Relaxed structures from a DFT study of these cases:
- C on O's site with added H near the interface of amorphous Al2O3 on bixbyite In2O3(001)
- C on O's site near the interface of amorphous Al2O3 on bixbyite In2O3(001)

They can include metastable forms and reference structures, such as a clean host or a free molecule. Learned potentials proposed many of the starting structures, and made any amorphous part.

A periodic cell (Al44CHIn48O137, charge +7), relaxed in HSE06:
231
Lattice="10.1571 0 0 0 10.1571 0 0 0 26.5713" pbc="T T T"
O 8.854 6.373 0.019
O 1.634 1.257 0.068
O 6.509 4.133 0.1
O 1.941 4.463 0.201
O 3.937 9.538 0.372
In 7.896 2.752 1.133
In 2.758 7.837 1.067
In 0.141 4.959 1.173
In 7.697 7.791 1.229
In 0.256 9.921 1.175
In 5.359 0.595 1.27
In 2.752 2.808 1.298
In 5.435 5.492 1.356
O 9.328 1.305 2.103
O 4.239 4.073 2.22
O 1.287 6.459 2.152
O 6.379 9.127 2.15
O 4.075 6.824 2.39
O 1.769 9.2 2.419
O 3.722 1.361 2.546
O 8.773 4.158 2.489
O 9.148 8.712 2.515
O 6.545 1.776 2.614
O 6.876 6.382 2.566
O 1.4 3.686 2.678
In 7.853 0.16 3.34
In 2.717 5.266 3.345
In 10.023 2.69 3.686
In 0.525 7.758 3.669
In 5.582 7.791 3.696
In 4.961 2.69 3.761
In 2.728 0.168 3.998
In 7.837 5.222 4.081
O 1.394 1.7 4.814
O 6.483 3.684 4.817
O 9.158 6.791 4.8
O 4.048 8.729 4.769
O 8.796 1.269 4.859
O 3.7 4.134 4.905
O 1.769 6.348 4.895
O 6.839 9.199 4.864
O 6.354 6.436 5.247
O 1.313 9.103 5.192
O 4.144 1.336 5.273
O 9.249 4.017 5.259
In 0.197 0.471 6.165
In 2.725 2.688 6.189
In 7.817 2.674 6.178
In 5.256 4.891 6.207
In 0.207 5.56 6.189
In 2.711 7.764 6.188
In 7.797 7.758 6.171
In 5.259 9.948 6.176
O 6.378 1.329 7.139
O 9.243 9.081 7.13
O 1.306 4.024 7.201
O 4.122 6.402 7.207
O 6.815 4.073 7.526
O 8.78 6.328 7.533
O 3.679 9.168 7.545
O 1.752 1.245 7.57
O 9.146 1.686 7.604
O 6.446 8.716 7.611
O 4.043 3.634 7.667
O 1.397 6.789 7.652
In 7.803 0.119 8.273
In 2.713 5.204 8.377
In 5.59 2.638 8.659
In 0.533 2.653 8.667
In 4.893 7.746 8.671
In 9.991 7.739 8.668
In 2.688 0.101 9.05
In 7.817 5.167 8.986
O 9.164 3.613 9.795
O 6.413 6.708 9.762
O 8.736 9.155 9.841
O 6.831 1.183 9.864
O 4.057 1.674 9.924
O 1.34 8.68 9.944
O 1.764 4.079 9.988
O 3.649 6.278 10.013
O 1.275 1.301 10.346
O 6.387 3.94 10.255
O 9.227 6.388 10.304
O 4.079 9.06 10.298
In 5.28 0.414 11.125
In 7.827 2.594 11.104
In 5.26 5.456 11.119
In 7.715 7.714 11.062
In 2.702 2.624 11.236
In 0.179 4.839 11.174
In 0.085 9.932 11.154
In 2.701 7.736 11.264
O 6.28 9.018 12.141
O 9.186 1.232 12.317
O 4.198 3.958 12.294
O 1.26 6.282 12.428
O 8.81 3.988 12.484
O 6.769 6.173 12.512
O 8.981 8.693 12.486
O 6.491 1.669 12.552
O 3.647 1.19 12.826
O 1.489 3.538 12.783
O 3.95 6.877 12.777
O 1.592 9.042 12.798
In 7.663 0.028 13.339
In 2.804 5.157 13.365
In 10.014 2.619 13.65
In 0.158 7.642 13.553
In 5.656 7.599 13.633
In 4.999 2.567 13.655
In 7.772 4.994 13.962
In 2.49 0.121 14.125
O 8.976 6.546 14.723
O 7.013 8.792 14.777
O 0.957 1.255 14.97
O 6.353 3.606 15.004
O 8.414 1.073 15.165
O 5.678 1.161 15.198
O 9.093 3.726 15.197
O 3.755 4.866 15.157
O 6.332 6.303 15.319
Al 7.746 7.466 15.599
O 2.337 8.158 15.617
O 4.478 8.481 15.569
O 10.029 8.784 15.586
Al 7.091 2.085 15.744
Al 9.847 0.359 15.86
C 3.492 7.765 16.027
O 3.203 0.688 16.141
Al 5.518 4.86 16.097
Al 4.851 0.014 16.165
O 1.056 5.883 16.233
Al 0.025 4.421 16.334
O 1.567 3.503 16.37
Al 0.849 7.598 16.467
Al 1.879 1.763 16.72
Al 2.741 4.935 16.714
O 3.65 6.804 16.796
O 4.363 4.123 17.326
O 7.13 4.922 17.265
O 8.175 7.59 17.317
O 0.37 0.921 17.407
O 7.091 2.105 17.52
O 5.676 9.819 17.654
O 9.551 3.984 17.977
O 0.778 8.033 18.154
Al 7.766 3.584 18.261
Al 7.442 6.283 18.327
O 2.371 2.375 18.409
H 3.543 9.629 18.642
Al 3.958 3.14 18.718
O 2.017 4.981 18.681
Al 9.245 8.121 18.662
Al 6.398 0.911 18.807
Al 0.965 3.515 18.808
Al 5.46 8.484 18.928
O 3.652 8.689 18.858
O 5.952 6.804 19.01
Al 0.29 0.709 19.207
O 9.094 9.662 19.434
O 4.851 1.737 19.471
Al 1.944 8.479 19.488
O 8.644 6.779 19.607
O 6.815 4.093 19.668
O 1.666 10.098 19.843
O 0.107 2.355 19.91
O 6.372 9.57 19.945
O 7.599 1.57 20.014
O 4.114 4.373 19.981
Al 2.873 5.724 20.129
O 1.827 7.124 20.532
Al 5.816 5.473 20.568
O 4.39 6.634 20.934
Al 7.925 9.982 20.859
Al 6.626 2.78 20.986
Al 4.298 1.035 21.101
Al 8.459 6.815 21.408
Al 9.327 2.354 21.477
Al 3.843 3.961 21.736
O 7.096 5.856 21.728
O 3.876 9.586 21.719
O 3.199 2.345 21.798
O 2.481 5.046 21.805
O 5.831 1.367 21.884
O 5.543 4.032 21.907
O 7.867 8.457 21.887
O 9.146 0.634 21.965
O 7.946 3.237 22.026
O 9.928 6.108 22.062
Al 4.178 7.847 22.172
Al 1.496 6.517 22.304
O 0.33 3.305 22.415
O 1.488 0.691 22.838
Al 1.761 2.414 22.905
O 2.571 7.799 22.989
Al 6.992 4.312 23.185
Al 9.968 4.796 23.329
Al 2.949 9.918 23.265
Al 10.105 0.012 23.394
O 5.271 7.797 23.533
Al 6.984 8.333 23.489
Al 5.829 1.204 23.657
O 0.166 8.505 23.96
O 4.168 0.812 24.073
O 1.219 5.723 24.056
O 7.013 10.056 24.065
O 6.248 2.801 24.182
O 8.504 4.705 24.205
O 6.207 5.471 24.233
O 1.73 3.068 24.53
O 8.001 7.401 24.516
O 9.581 1.072 24.767
Al 1.869 7.894 24.793
Al 4.893 6.413 24.947
O 2.41 9.543 24.858
O 4.112 4.583 24.982
Al 2.396 4.854 25.174
Al 7.533 5.809 25.388
Al 8.031 0.415 25.466
O 3.192 6.835 25.5
Al 9.468 7.827 25.48
Al 5.307 3.362 25.57
Al 0.525 2.284 25.655
Al 3.289 0.588 25.826
O 6.044 6.769 26.344
O 0.926 7.953 26.334
O 4.256 2.1 26.386
O 8.727 9.222 26.381
O 6.974 1.253 26.509
O 9.599 3.286 26.539

A periodic cell (Al44CHIn48O137, charge +6, net moment 1 μB), relaxed in HSE06:
231
Lattice="10.1571 0 0 0 10.1571 0 0 0 26.5713" pbc="T T T"
O 8.88 6.346 0.003
O 1.627 1.279 0.128
O 6.515 4.122 0.091
O 1.918 4.422 0.191
O 3.937 9.597 0.376
In 7.907 2.753 1.11
In 2.817 7.864 1.089
In 0.143 4.975 1.156
In 7.68 7.795 1.191
In 0.267 9.895 1.151
In 5.37 0.627 1.254
In 2.75 2.814 1.322
In 5.45 5.485 1.353
O 9.339 1.299 2.091
O 6.377 9.141 2.141
O 4.238 4.091 2.231
O 1.303 6.463 2.158
O 4.103 6.832 2.418
O 1.782 9.206 2.437
O 8.775 4.166 2.476
O 9.145 8.709 2.493
O 3.736 1.379 2.564
O 6.551 1.799 2.608
O 6.883 6.396 2.564
O 1.403 3.709 2.694
In 7.861 0.171 3.315
In 2.718 5.292 3.352
In 10.014 2.707 3.67
In 0.532 7.778 3.658
In 5.583 7.818 3.693
In 4.967 2.713 3.763
In 2.72 0.195 4.005
In 7.839 5.247 4.07
O 8.781 1.299 4.848
O 1.384 1.73 4.805
O 6.475 3.724 4.811
O 9.152 6.826 4.795
O 4.044 8.757 4.786
O 3.703 4.175 4.917
O 1.776 6.388 4.908
O 6.832 9.235 4.853
O 1.298 9.135 5.205
O 4.133 1.377 5.284
O 9.243 4.049 5.25
O 6.344 6.472 5.253
In 0.175 0.51 6.161
In 2.707 2.74 6.183
In 7.803 2.711 6.167
In 5.244 4.94 6.221
In 0.198 5.604 6.18
In 2.696 7.811 6.211
In 7.784 7.802 6.162
In 5.251 9.984 6.17
O 6.362 1.37 7.138
O 9.206 9.133 7.128
O 1.293 4.079 7.185
O 4.117 6.455 7.276
O 1.723 1.315 7.54
O 6.803 4.115 7.51
O 8.768 6.372 7.52
O 9.114 1.728 7.601
O 6.424 8.763 7.601
O 3.667 9.225 7.563
O 4.022 3.696 7.681
O 1.374 6.839 7.667
In 7.766 0.169 8.295
In 2.688 5.272 8.395
In 0.489 2.725 8.647
In 5.568 2.663 8.65
In 4.885 7.84 8.711
In 9.937 7.796 8.667
In 2.66 0.197 9.027
In 7.812 5.214 8.97
O 9.125 3.661 9.798
O 6.419 6.783 9.757
O 1.274 8.816 9.833
O 8.665 9.192 9.85
O 6.778 1.219 9.903
O 4.027 1.716 9.895
O 1.718 4.187 9.949
O 3.626 6.407 10.146
O 6.386 3.976 10.195
O 1.215 1.399 10.296
O 9.177 6.454 10.316
O 4.043 9.143 10.347
In 5.299 5.48 11.04
In 7.764 2.653 11.147
In 0.003 10.045 11.13
In 5.224 0.5 11.227
In 2.66 2.71 11.168
In 0.106 4.896 11.18
In 7.674 7.777 11.157
In 2.563 7.898 11.196
O 4.122 4.117 12.133
O 9.105 1.338 12.315
O 1.326 6.444 12.33
O 6.215 9.065 12.272
O 8.684 4.103 12.484
O 6.579 6.253 12.548
O 8.979 8.791 12.496
O 6.387 1.771 12.613
O 1.524 9.263 12.609
O 1.325 3.634 12.653
O 3.578 1.416 12.758
In 2.675 5.163 13.227
In 7.629 0.094 13.385
O 3.662 7.424 13.565
In 0.278 7.832 13.621
In 9.9 2.732 13.684
In 4.901 2.752 13.739
In 5.809 7.634 13.938
In 2.445 0.305 14.038
In 7.758 5.121 14.044
O 8.909 6.759 14.477
C 3.215 8.109 14.634
O 3.74 4.335 14.749
O 0.888 1.384 14.946
O 7.098 8.879 14.945
O 6.463 3.481 15.091
O 2.054 7.669 15.135
O 5.498 1.057 15.233
O 8.381 1.2 15.168
O 9.161 3.929 15.181
O 6.252 6.122 15.364
O 4.191 8.488 15.46
O 9.856 8.974 15.524
Al 8.398 7.95 15.663
Al 6.916 1.898 15.8
Al 9.821 0.494 15.892
O 3.052 0.773 16.151
Al 4.6 10.096 16.231
O 1.536 3.627 16.257
Al 3.096 4.49 16.349
Al 5.974 4.702 16.316
Al 10.077 4.461 16.528
Al 1.801 1.88 16.73
O 0.123 6.144 16.765
Al 1.555 7.09 16.814
O 2.82 5.974 17.123
O 4.596 3.882 17.173
O 7.418 4.824 17.379
O 8.23 7.789 17.414
O 0.399 0.981 17.459
O 7.038 1.95 17.561
O 5.407 9.679 17.711
O 9.6 3.68 18.11
O 1.136 8.188 18.154
Al 7.687 6.332 18.282
O 2.378 2.653 18.369
Al 7.823 3.358 18.382
H 1.913 5.371 18.38
Al 9.581 8.043 18.604
Al 4.077 3.156 18.71
Al 6.313 0.728 18.814
Al 5.427 8.239 18.927
O 6.163 6.606 19.047
Al 0.923 3.484 19.117
O 3.743 7.775 19.054
Al 0.541 0.636 19.253
O 1.634 5.109 19.297
O 4.819 1.695 19.436
Al 2.285 8.58 19.529
O 9.426 9.541 19.54
O 8.883 6.73 19.575
O 2.153 0.133 19.747
O 6.748 3.867 19.667
O 4.105 4.516 19.846
O 6.498 9.363 19.824
O 7.588 1.401 20.014
O 0.208 2.186 20.101
Al 3.078 6.098 20.179
Al 5.933 5.387 20.532
O 1.901 7.385 20.754
Al 8.04 9.835 20.768
Al 4.034 0.97 20.961
Al 6.546 2.607 20.988
O 4.622 6.576 21.146
Al 8.553 6.748 21.355
Al 9.296 2.226 21.584
Al 3.816 4.031 21.605
O 3.103 2.42 21.675
O 7.27 5.668 21.676
O 3.848 9.521 21.735
O 5.613 1.292 21.814
O 5.513 3.983 21.849
O 2.58 5.194 21.85
O 7.894 8.352 21.858
O 9.143 0.507 22.022
O 7.862 3.045 22.061
O 9.996 6.109 22.109
Al 4.248 7.836 22.261
Al 1.543 6.583 22.373
O 0.285 3.273 22.471
O 1.506 0.651 22.773
Al 1.753 2.384 22.857
Al 6.974 4.288 23.122
O 2.664 7.817 23.164
Al 9.979 4.807 23.341
Al 2.938 9.849 23.297
Al 0 10.104 23.418
Al 7.039 8.33 23.47
Al 5.77 1.175 23.577
O 5.333 7.827 23.622
O 0.211 8.435 23.974
O 7.015 10.066 24.019
O 4.146 0.756 24.098
O 6.176 2.772 24.144
O 1.247 5.663 24.118
O 8.491 4.667 24.176
O 6.193 5.447 24.22
O 1.781 2.967 24.522
O 8.027 7.376 24.507
O 9.61 1.03 24.772
Al 1.923 7.942 24.904
O 2.281 9.652 24.898
Al 4.912 6.455 24.982
Al 2.359 4.661 25.137
O 4.097 4.66 25.071
Al 8.018 0.407 25.428
Al 7.55 5.78 25.351
Al 5.303 3.39 25.541
Al 9.483 7.802 25.482
O 3.294 7.022 25.65
Al 0.523 2.245 25.665
Al 3.281 0.632 25.822
O 4.244 2.142 26.38
O 6.107 6.76 26.359
O 0.91 7.999 26.4
O 8.7 9.203 26.35
O 6.993 1.246 26.504
O 9.6 3.283 26.512

A periodic cell (Al44CHIn48O137, charge +5), relaxed in HSE06:
231
Lattice="10.1571 0 0 0 10.1571 0 0 0 26.5713" pbc="T T T"
O 8.88 6.354 0.01
O 1.635 1.285 0.145
O 6.54 4.151 0.072
O 1.919 4.416 0.196
O 3.949 9.604 0.37
In 7.918 2.764 1.123
In 2.829 7.871 1.109
In 0.152 4.981 1.171
In 7.693 7.804 1.209
In 0.274 9.902 1.166
In 5.377 0.632 1.264
In 2.759 2.817 1.337
In 5.459 5.497 1.36
O 9.345 1.309 2.09
O 1.319 6.472 2.147
O 6.387 9.15 2.144
O 4.254 4.092 2.219
O 4.118 6.834 2.424
O 1.796 9.215 2.435
O 8.783 4.175 2.477
O 9.158 8.719 2.498
O 3.747 1.383 2.56
O 6.561 1.807 2.607
O 6.898 6.399 2.561
O 1.405 3.718 2.694
In 7.87 0.18 3.333
In 2.731 5.294 3.361
In 10.025 2.713 3.69
In 0.543 7.779 3.667
In 5.602 7.822 3.711
In 4.979 2.716 3.774
In 2.735 0.199 4.015
In 7.851 5.254 4.084
O 1.401 1.731 4.801
O 6.493 3.721 4.81
O 9.163 6.832 4.79
O 4.057 8.77 4.763
O 8.797 1.307 4.851
O 3.716 4.165 4.899
O 1.778 6.389 4.888
O 6.848 9.238 4.856
O 9.252 4.053 5.249
O 6.371 6.471 5.241
O 1.308 9.14 5.193
O 4.15 1.376 5.277
In 0.195 0.512 6.178
In 2.725 2.732 6.197
In 7.816 2.716 6.193
In 5.262 4.935 6.218
In 0.203 5.606 6.194
In 2.712 7.811 6.196
In 7.802 7.803 6.184
In 5.265 9.993 6.19
O 6.376 1.381 7.149
O 9.227 9.135 7.133
O 1.304 4.067 7.169
O 4.131 6.461 7.182
O 1.742 1.304 7.539
O 6.82 4.128 7.517
O 8.77 6.371 7.517
O 3.679 9.224 7.527
O 9.137 1.73 7.598
O 1.38 6.832 7.623
O 6.442 8.769 7.599
O 4.048 3.693 7.654
In 7.786 0.175 8.315
In 2.711 5.269 8.369
In 0.509 2.72 8.669
In 5.587 2.699 8.688
In 4.888 7.812 8.687
In 9.977 7.791 8.68
In 2.677 0.168 9.034
In 7.802 5.234 9.006
O 9.131 3.659 9.801
O 6.426 6.808 9.77
O 1.335 8.772 9.832
O 6.808 1.252 9.896
O 4.046 1.712 9.875
O 1.731 4.163 9.923
O 8.709 9.204 9.856
O 3.646 6.388 9.955
O 6.381 4.036 10.234
O 1.234 1.384 10.29
O 9.201 6.449 10.272
O 4.086 9.149 10.284
In 5.269 5.584 11.13
In 5.249 0.49 11.199
In 2.684 2.701 11.165
In 7.767 2.68 11.168
In 0.141 4.904 11.169
In 2.686 7.848 11.222
In 7.72 7.772 11.152
In 0.058 10.007 11.151
O 4.174 4.028 12.095
O 6.24 9.069 12.219
O 9.13 1.312 12.334
O 1.281 6.421 12.273
O 8.742 4.097 12.493
O 6.804 6.253 12.526
O 9.001 8.746 12.531
O 6.41 1.754 12.607
O 1.384 3.645 12.649
O 1.539 9.256 12.557
O 3.578 1.377 12.748
O 4.059 6.902 12.686
In 2.783 5.246 13.139
In 7.63 0.052 13.379
In 9.961 2.732 13.638
In 0.337 7.794 13.618
In 4.891 2.726 13.698
In 5.707 7.551 13.808
In 2.43 0.298 14.025
In 7.814 5.153 14.04
O 3.651 4.273 14.728
O 9.076 6.666 14.665
O 2.248 7.521 14.778
O 7.054 8.744 14.849
O 0.938 1.438 15.015
C 2.927 8.539 14.961
O 6.395 3.407 15.106
O 5.527 0.929 15.173
O 8.37 1.13 15.212
O 9.098 3.822 15.171
O 6.198 6.058 15.319
O 9.874 8.997 15.469
Al 8.416 7.985 15.625
O 4.043 8.461 15.634
Al 6.886 1.831 15.774
Al 9.851 0.493 15.889
O 3.178 0.987 16.334
Al 3.014 4.477 16.289
Al 5.959 4.653 16.299
Al 4.586 10.123 16.274
O 1.427 3.704 16.413
Al 9.844 4.284 16.616
Al 1.79 1.902 16.785
H 3.18 6.84 16.786
O 2.601 6.08 16.929
O 4.493 3.997 17.202
O 9.816 5.885 17.285
O 7.409 4.705 17.365
O 8.205 7.892 17.397
O 0.422 0.931 17.489
O 6.923 1.892 17.549
O 5.405 9.624 17.732
Al 1.165 6.323 17.98
O 9.513 3.455 18.195
Al 7.893 6.265 18.162
Al 7.733 3.234 18.43
O 1.017 8.025 18.381
O 2.321 2.655 18.456
Al 4.027 3.141 18.703
Al 9.432 8.235 18.656
Al 6.255 0.693 18.817
Al 5.475 8.166 18.905
O 6.285 6.561 18.967
O 3.735 7.697 18.963
Al 0.901 3.53 19.156
Al 0.581 0.701 19.293
O 1.563 5.188 19.268
O 4.773 1.679 19.436
O 8.872 6.856 19.614
Al 2.315 8.557 19.554
O 9.392 9.69 19.595
O 6.682 3.858 19.675
O 2.172 0.107 19.761
O 4.049 4.481 19.863
O 6.484 9.348 19.853
O 7.535 1.439 19.986
O 0.268 2.215 20.202
Al 3.089 6.042 20.208
Al 5.991 5.413 20.486
O 2.007 7.377 20.817
Al 7.996 9.894 20.812
Al 4.022 0.962 20.961
Al 6.53 2.623 21.006
O 4.669 6.601 21.085
Al 8.56 6.797 21.375
Al 9.317 2.26 21.64
Al 3.835 4.008 21.623
O 3.113 2.406 21.71
O 7.297 5.682 21.67
O 3.844 9.515 21.736
O 5.613 1.291 21.82
O 5.524 4.006 21.862
O 2.623 5.194 21.892
O 7.891 8.392 21.894
O 9.104 0.55 22.071
O 7.865 3.072 22.053
O 10.012 6.136 22.121
Al 4.243 7.825 22.24
Al 1.568 6.577 22.413
O 0.293 3.296 22.539
O 1.496 0.647 22.775
Al 1.76 2.38 22.881
Al 6.974 4.317 23.118
O 2.675 7.823 23.196
Al 2.936 9.841 23.304
Al 9.972 4.837 23.365
Al 10.147 10.112 23.437
Al 7.027 8.342 23.494
Al 5.764 1.183 23.588
O 5.322 7.83 23.611
O 0.207 8.443 23.984
O 7.003 10.076 24.042
O 4.142 0.754 24.098
O 6.172 2.783 24.141
O 1.255 5.661 24.133
O 8.482 4.685 24.184
O 6.188 5.466 24.217
O 1.812 2.95 24.546
O 8.021 7.382 24.518
O 9.613 1.04 24.793
Al 1.925 7.961 24.931
O 2.271 9.671 24.908
Al 4.906 6.467 24.99
Al 2.367 4.651 25.148
O 4.103 4.673 25.083
Al 8.017 0.421 25.445
Al 7.534 5.781 25.375
Al 5.313 3.401 25.547
Al 9.475 7.81 25.493
Al 0.534 2.252 25.686
O 3.294 7.038 25.668
Al 3.284 0.646 25.829
O 4.251 2.154 26.377
O 6.101 6.773 26.36
O 0.901 8.013 26.41
O 8.693 9.212 26.357
O 6.99 1.273 26.505
O 9.603 3.298 26.509

A periodic cell (Al44CHIn48O137, charge +5), relaxed in HSE06:
231
Lattice="10.1571 0 0 0 10.1571 0 0 0 26.5713" pbc="T T T"
O 8.876 6.345 0.002
O 1.631 1.275 0.134
O 6.534 4.139 0.072
O 1.92 4.415 0.188
O 3.948 9.604 0.372
In 7.918 2.764 1.112
In 2.826 7.873 1.095
In 0.152 4.984 1.157
In 7.687 7.803 1.197
In 0.271 9.898 1.153
In 5.375 0.638 1.257
In 2.756 2.817 1.325
In 5.455 5.495 1.351
O 9.346 1.31 2.084
O 1.313 6.475 2.148
O 6.385 9.153 2.136
O 4.248 4.098 2.217
O 4.114 6.84 2.418
O 1.792 9.218 2.432
O 8.782 4.179 2.469
O 9.153 8.721 2.49
O 3.745 1.39 2.558
O 6.558 1.813 2.604
O 6.89 6.404 2.557
O 1.408 3.724 2.689
In 7.87 0.187 3.32
In 2.726 5.306 3.353
In 10.021 2.723 3.675
In 0.545 7.793 3.66
In 5.592 7.834 3.698
In 4.978 2.73 3.767
In 2.728 0.213 4.009
In 7.85 5.267 4.074
O 8.791 1.322 4.843
O 1.396 1.75 4.795
O 6.488 3.744 4.804
O 9.16 6.846 4.783
O 4.051 8.781 4.768
O 6.84 9.254 4.845
O 3.717 4.193 4.902
O 1.786 6.412 4.894
O 9.255 4.071 5.242
O 6.359 6.492 5.242
O 1.304 9.159 5.196
O 4.142 1.399 5.274
In 0.19 0.536 6.17
In 7.814 2.737 6.176
In 2.718 2.766 6.186
In 5.256 4.963 6.223
In 0.208 5.627 6.183
In 2.707 7.838 6.21
In 7.795 7.825 6.168
In 5.259 10.01 6.174
O 6.37 1.401 7.131
O 9.213 9.161 7.117
O 1.308 4.103 7.171
O 4.129 6.489 7.244
O 1.738 1.347 7.526
O 6.819 4.147 7.505
O 8.776 6.397 7.502
O 3.678 9.264 7.534
O 9.132 1.757 7.593
O 1.381 6.856 7.64
O 6.436 8.792 7.592
O 4.042 3.728 7.661
In 7.775 0.202 8.301
In 2.709 5.308 8.395
In 5.579 2.7 8.664
In 0.505 2.758 8.659
In 9.958 7.825 8.665
In 4.889 7.872 8.708
In 2.678 0.244 9.027
In 7.821 5.251 8.977
O 6.43 6.819 9.748
O 9.131 3.693 9.795
O 1.309 8.856 9.763
O 8.682 9.225 9.84
O 6.793 1.269 9.89
O 4.033 1.782 9.9
O 1.73 4.214 9.925
O 3.655 6.46 10.086
O 6.39 4.023 10.197
O 1.22 1.45 10.287
O 9.174 6.481 10.274
O 4.073 9.208 10.29
In 5.305 5.534 11.05
In 0.012 10.065 11.115
In 5.232 0.543 11.231
In 7.767 2.696 11.163
In 2.661 2.769 11.198
In 0.127 4.945 11.169
In 7.686 7.81 11.156
In 2.605 7.967 11.191
O 4.117 4.214 12.16
O 1.308 6.488 12.198
O 6.255 9.117 12.226
O 9.107 1.355 12.314
O 8.714 4.136 12.481
O 6.635 6.284 12.545
O 8.98 8.763 12.518
O 1.452 9.321 12.486
O 6.382 1.821 12.606
O 3.546 1.453 12.742
O 1.35 3.732 12.662
O 3.777 7.634 13.208
In 2.691 5.353 13.251
In 7.641 0.093 13.378
In 9.97 2.739 13.644
In 0.341 7.835 13.616
In 4.852 2.771 13.723
In 5.799 7.633 13.937
In 2.494 0.194 14.007
In 7.792 5.154 14.043
C 3.2 8.255 14.365
O 9.072 6.673 14.617
O 3.617 4.297 14.749
O 2.195 7.388 14.748
O 7.163 8.815 14.896
O 0.952 1.39 14.952
O 6.36 3.39 15.127
O 5.51 0.896 15.151
O 8.382 1.16 15.201
O 9.097 3.836 15.151
O 6.277 6.042 15.348
O 4.216 8.361 15.327
O 9.92 8.983 15.474
Al 8.477 7.97 15.648
Al 6.857 1.798 15.766
Al 9.862 0.486 15.861
H 2.403 6.766 15.964
O 3.126 0.778 16.236
Al 4.582 9.952 16.162
Al 2.965 4.48 16.32
Al 5.957 4.644 16.327
O 1.411 3.611 16.403
Al 9.834 4.227 16.622
Al 1.823 1.816 16.738
O 2.452 6.096 16.767
O 4.466 4.004 17.206
O 9.77 5.831 17.303
O 7.408 4.641 17.381
O 8.22 7.86 17.403
O 0.434 0.898 17.465
O 6.902 1.842 17.535
O 5.374 9.543 17.678
Al 1.152 6.3 17.939
O 9.51 3.393 18.193
Al 7.923 6.21 18.152
O 2.357 2.584 18.416
Al 7.728 3.163 18.442
O 0.999 7.992 18.38
Al 4.044 3.112 18.698
Al 9.426 8.208 18.674
Al 6.224 0.635 18.77
Al 5.467 8.105 18.862
O 6.297 6.512 18.953
O 3.735 7.622 18.992
Al 0.931 3.477 19.105
O 1.606 5.141 19.193
Al 0.594 0.665 19.272
O 4.769 1.63 19.415
Al 2.312 8.51 19.53
O 8.869 6.828 19.624
O 9.393 9.673 19.591
O 2.183 0.063 19.748
O 6.668 3.814 19.671
O 6.479 9.307 19.807
O 4.061 4.449 19.859
O 7.524 1.41 19.955
O 0.298 2.183 20.188
Al 3.109 6.028 20.173
Al 5.994 5.377 20.476
O 2 7.339 20.802
Al 7.983 9.875 20.787
Al 4.014 0.924 20.942
Al 6.528 2.584 20.999
O 4.675 6.553 21.102
Al 8.551 6.775 21.376
Al 9.328 2.238 21.617
Al 3.836 3.984 21.612
O 3.117 2.377 21.696
O 7.296 5.648 21.668
O 3.844 9.486 21.738
O 5.613 1.251 21.806
O 5.525 3.967 21.864
O 2.609 5.155 21.872
O 7.872 8.375 21.881
O 7.869 3.041 22.038
O 9.098 0.53 22.053
O 10.006 6.119 22.121
Al 4.238 7.794 22.233
Al 1.57 6.543 22.39
O 0.292 3.274 22.529
O 1.494 0.628 22.773
Al 1.764 2.362 22.866
Al 6.974 4.293 23.105
O 2.667 7.792 23.187
Al 2.935 9.821 23.298
Al 9.971 4.816 23.355
Al 10.137 10.099 23.421
Al 7.018 8.328 23.485
Al 5.758 1.164 23.576
O 5.316 7.808 23.609
O 0.2 8.436 23.981
O 6.995 10.059 24.041
O 4.135 0.746 24.092
O 6.177 2.759 24.138
O 1.252 5.642 24.127
O 8.481 4.664 24.177
O 6.187 5.44 24.215
O 1.811 2.934 24.536
O 8.017 7.368 24.508
O 9.607 1.028 24.782
Al 1.921 7.936 24.917
O 2.281 9.644 24.905
Al 4.904 6.452 24.979
Al 2.364 4.633 25.135
O 4.099 4.659 25.072
Al 8.011 0.411 25.435
Al 7.536 5.767 25.361
Al 5.315 3.393 25.534
Al 9.472 7.801 25.482
Al 0.529 2.239 25.671
O 3.295 7.025 25.666
Al 3.282 0.635 25.818
O 8.691 9.202 26.349
O 4.251 2.147 26.372
O 6.101 6.763 26.352
O 0.899 7.998 26.402
O 6.996 1.262 26.508
O 9.608 3.29 26.503
